At the DFT (PBEsol) level, LiCuAg3Zn4 (Imm2) (+1% biaxial strain in the (010) plane) shows a mean atomic volume of 14.5 Å³/atom.